DFT results

formula; space group; system; functional; remark; result; expt.
CaMgSc4In6; C2/m, No. 12; -; vdW-DF3-opt1; -; atomic volume 23 A^3/atom; -
LaCu2Al3; P6/mmm, No. 191; -; DFT (PBEsol); -; "C33 183.2 GPa; C44 77.43 GPa; Poisson's ratio (Voigt–Reuss–Hill average) 0.248; longitudinal sound speed in the polycrystalline material 5.680 km/s; polycrystalline transverse sound velocity 3.286 km/s; θ_D^el 420.0 K"; -
ordered CaS0.5Te0.5; R-3m, No. 166; -; PBEsol on HSE06 bands + SOC; -; "one-third of the trace of the electron mobility tensor at room temperature 74.70 cm²/(V s); basal-plane component of the electron mobility tensor at room temperature 75.47 cm²/(V s); electron mobility along the c axis at room temperature 73.16 cm²/(V s); directionally averaged hole mobility at room temperature 62.41 cm²/(V s); mobility of holes parallel to the basal plane at room temperature 78.77 cm²/(V s); hole mobility along the c axis at room temperature 29.70 cm²/(V s)"; -
LaScIn2O6; R-3; -; hybrid DFT (HSE06); without LO-TO splitting; highest phonon wavenumber at q = 0 (without LO–TO splitting) 599 1/cm; -
NbAg2; P6/mmm; at 12 GPa; PET-OMAD-S (machine-learned potential); without LO-TO splitting; highest phonon wavenumber at q = 0 (without LO–TO splitting) 237 1/cm; -
MgCoNi2C; P4/mmm, No. 123; -; DFT (r2SCAN); -; bulk modulus K 198 GPa; -
CaLu3; P-6m2, No. 187; -; r2SCAN-L; -; atomic volume 31 A^3/atom; -
Ba2NiLi; R3m, No. 160; -; hybrid DFT (HSE06); -; atomic volume 38 A^3/atom; -
In5N2PAs2; Imm2, No. 44; -; DFT (PBEsol); -; bulk modulus K 75 GPa; -
scandium(III) sulfide; C2/c, No. 15; -; GW (G0W0@PBEsol); -; calculated bandgap 2.3 eV; Sc2S3 (Fddd): band gap = 2.8 eV
TiTaNbAl9; Fmm2, No. 42; -; r2SCAN+SOC; -; atomic volume 16 A^3/atom; -
CuAgZnGeS4; I-4, No. 82; shear strain of +2.25% between the [110] and [001] directions; r2SCAN+D3(BJ); -; "strain energy E_s 1.112 meV per atom; shearing stress (τ) 0.809 GPa"; -
magnesium metasilicate; Ibam, No. 72; -; DFT (LDA); -; effective mass of electrons 0.50 m_e; -
Na3TeF; Pm-3m, No. 221; ε = +3.6% along [111], all other strain components zero; DFT (PBEsol); -; "wavenumber of the lowest-lying optical phonon at the Brillouin zone centre (negative if imaginary) 88.52 1/cm; orientationally averaged electronic relative permittivity ε_r,∞ 4.176; direction-averaged n(0) 2.044; Δn (n_e − n_o) 0.025"; -
PtPbSbO6; P312, No. 149; -; MACE-MPA-0 (machine-learned potential); -; bulk modulus K 64 GPa; -
PdAuIn2; P-3m1; +3% biaxial strain in the (0001) plane, other dimensions held; DFT (r2SCAN); -; "average distance from each atom to its closest neighbor 2.778 angstrom; shortest In–neighbor distance in the first coordination shell 2.813 angstrom; first-shell In bond distance (max.) 2.921 angstrom"; -
GdYO2F2; C2/m, No. 12; -; hybrid DFT (HSE06); -; magnetic moment per atom 1.2 μB/atom; -
CaIn2O4; Fd-3m; -2.4% biaxial strain in the (001) plane; SevenNet-0 (machine-learned potential); -; wavenumber of the lowest-lying optical phonon at the Brillouin zone centre (negative if imaginary) 78.20 1/cm; -
Ta2As; P-62m, No. 189; -; DFT (PBEsol); -; calculated bandgap 0.0 eV; -
beryllium selenide; P4/nmm, No. 129; ε = +1% along [100], all other strain components zero; r2SCAN+D3(BJ); -; "strain energy E_s 0.745 meV per atom; σ_uniaxial (tensile > 0) 1.280 GPa"; -
V2Cr3; I4/mmm, No. 139; -; r2SCAN+rVV10; -; density of states within about 0.4 eV of the Fermi energy 0.749 states/eV per atom; -
Zn3In2O6; R3m, No. 160; -; DFT (PBEsol); -; heat of formation -1.5 eV/atom; -
Zr2RuHg; P4/mmm, No. 123; -; PET-MAD-S 1.6 (machine-learned potential); without LO-TO splitting; highest phonon wavenumber at q = 0 (without LO–TO splitting) 220 1/cm; -
ordered NaZnP0.5As0.5; P-6m2, No. 187; -; PET-OMat-S (machine-learned potential); -; "C44 12.42 GPa; Poisson's ratio (Voigt–Reuss–Hill average) 0.236; longitudinal sound speed in the polycrystalline material 4.278 km/s; polycrystalline transverse sound velocity 2.515 km/s; θ_D^el 297.7 K"; -
Li4CdN2; R-3m, No. 166; -; PET-OMat-S (machine-learned potential); -; "C44 35.15 GPa; Poisson's ratio (Voigt–Reuss–Hill average) 0.222; longitudinal sound speed in the polycrystalline material 5.796 km/s; polycrystalline transverse sound velocity 3.466 km/s; θ_D^el 509.8 K"; -
Y2IrCuC; P4/mmm, No. 123; -; MS0; -; density of states within about 0.2 eV of the Fermi energy 0.286 states/eV per atom; -
Ge9Sn5; R3m, No. 160; -; GFN1-xTB (tight binding); -; atomic volume 27 A^3/atom; -
ordered Sc0.25In0.25Al0.5N; P2/m, No. 10; external pressure of 6 GPa; DFT (PBEsol); -; "wavenumber of the lowest-lying optical phonon at the Brillouin zone centre (negative if imaginary) 162.3 1/cm; Tr(κ_L)/3 at room temperature 18.13 W m-1 K-1; directionally averaged lattice thermal conductivity at room temperature without isotope scattering 18.15 W m-1 K-1"; -
Ba2HfOS3; Immm; -; hybrid DFT (HSE06); -; "calculated minimum direct band gap 2.618 eV; harmonic average of the effective mass of holes over crystal directions 0.631 m_e; Hill-averaged shear modulus G_H 38.87 GPa; VRH-averaged elastic modulus E 99.06 GPa; Poisson's ratio (Voigt–Reuss–Hill average) 0.274; longitudinal sound speed in the polycrystalline material 4.746 km/s"; -
ZrTe2; R-3m; -; r2SCAN+D3(BJ); without LO-TO splitting; highest phonon wavenumber at q = 0 (without LO–TO splitting) 215 1/cm; -
Zn3S2Se; P3m1, No. 156; (0001) in-plane biaxial strain of +3%; DFT (PBEsol); -; "wavenumber of the lowest-lying optical phonon at the Brillouin zone centre (negative if imaginary) 58.56 1/cm; Tr(κ_L)/3 at room temperature 13.94 W m-1 K-1; 300 K lattice thermal conductivity (LTC) transverse to the c axis 14.71 W m-1 K-1; c-axis lattice thermal conductivity at room temperature 12.41 W m-1 K-1; directionally averaged lattice thermal conductivity at room temperature without isotope scattering 14.52 W m-1 K-1"; -
Ti2NbIn; Fm-3m, No. 225; -; DFT (r2SCAN); -; atomic volume 18 A^3/atom; -